Calculated properties

According to rev-vdW-DF2, AlClI2 adsorbed on Al/Co-terminated CoAl(110) (remark: an adsorbate has partly split; some starts fell apart, so it may be short-lived) has a shortest Al–Co bond length between adsorbate and surface of 2.35 Å, a shortest Al_ads–Al_surf distance of 2.81 Å, a shortest I–Co bond length between adsorbate and surface of 2.55 Å, a shortest I–Al bond length between adsorbate and surface of 3.07 Å, an Al-Cl bond length of the adsorbed species of 2.12 Å and an Al-I bond length of the adsorbed species of 3.15 Å.